Computed values

HSE06 predicts that neutral Sc(In) in ordered Sc0.5In0.5N (R-3m) (28-atom cell) has a computed widest gap near the Fermi level of 2.880 eV and a computed gap between filled and empty levels of 2.880 eV. PBE predicts that the (010) surface of PbSO3 (P21/m) (8.0 Å film) (remark: doubtful: it includes the strain energy of another functional's geometry) has a surface energy of 0.38 J/m2. PBEsol gives Sb substituting for Te (next to 2 Pb and 4 Sn) in PbSnTe2 (P4/mmm) (1 in 16) a substitution energy of 0.97 eV. rSCAN gives the ordered MgS0.6Se0.4(11-20) surface (R3m) (8.2 Å film) an ionization potential of 6.65 eV. MACE-MPA-0 (machine-learned potential) gives the Cr3B4(100) surface (Immm) (5.8 Å film) a surface energy of 3.45 J/m2. PBE predicts that the (10-10) surface of wurtzite ZnSe (P63mc) (3.5 Å film) has a computed band gap of 2.57 eV. Experiment gives bulk ZnSe (wurtzite, P63mc) a band gap of 2.8 eV (0 K, direct). HSE06 predicts that Ga6P2As3Sb (Cm) has a computed band gap of 0.85 eV. PBE predicts that InAlGa2O6 (R3) has an electron effective mass of 0.25 m_e. r2SCAN gives TlIn3S4 (I-42m) an electron effective mass of 0.56 m_e. HSE06@PBE gives ordered Ge0.2Si0.8C (I-4m2) a computed band gap of 2.28 eV. MACE-MPA-0 (machine-learned potential) gives Sn(Sb) in Nb6BiSb (Pm-3) (1 in 4) a substitution energy of 0.38 eV. PBE predicts that the ferroelectric lithium tantalate(11-20) surface (7.7 Å film) (remark: doubtful: it includes the strain energy of another functional's geometry) has a surface energy of 1.31 J/m2. HSE06 gives the ordered Sc0.5Al0.5N(110) surface (P4/mmm) (8.5 Å film) an ionization potential of 4.16 eV. r2SCAN predicts that a (110)-oriented surface of LiAlH4 (lithium aluminum hydride) (P-43m) (8.5 Å film) has an electron affinity of 2.72 eV. PBE gives the (10-10) surface of Li5Bi (R32) (4.5 Å film) a density of states within about 0.2 eV of the Fermi level of 0.412 states/eV per atom. PBE gives Ni4MnCu3 (I4/mmm) a lattice constant a of 5.127 Å and a lattice constant c of 7.015 Å. PBE+D3(BJ) gives As(S) (site 1 of 2) in WSeS (tungsten sulfoselenide) (P-6m2) (1 in 12) a substitution energy of 2.12 eV. LDA predicts that Ti2ZrSSe5 (P3m1) has a density of states within about 0.4 eV of the Fermi level of 0.286 states/eV per atom. PBEsol predicts that HfZr2VN4 (Cmmm) has a magnetic moment of 0.13 μB/atom. PBE gives Mg(Al) in ordered In0.5Al0.5P (P-4m2) (1 in 8) a lattice constant a of 4.062 Å, a lattice constant c of 5.746 Å, a mean distance from the doped site to its 4 nearest neighbours of 2.532 Å and a change in volume per atom of 1.102 %. PBE predicts that the W4Re(100) surface (C2/m) (19.4 Å film) has a mean distance to the nearest neighbour of 2.664 Å, a distance between the film's outermost nuclei of 17.76 Å and a shortest distance between two atoms of 2.520 Å. PET-OMat-S (machine-learned potential) gives Si4O7N (P1) (middle pair) an interaction energy of the pair (negative for attraction) of -0.062 eV. PET-OMAD-S (machine-learned potential) gives SnGeSeTe (R3m) a formation energy of -0.26 eV/atom. PBE gives LuZrPtAu3 (Cm) a mean distance from Au to its 10 nearest neighbours of 2.967 Å and a mean distance from Pt to its 10 nearest neighbours of 2.926 Å.